Simulation summary

## monoclinic Ga4In2PAs5 (space group Cm, #8), neutral missing As atom (v_As) (site 5 of 5), 36-atom cell, chemical potentials of the pure elements
GGA-PBEsol results
defect formation energy: 2.60 eV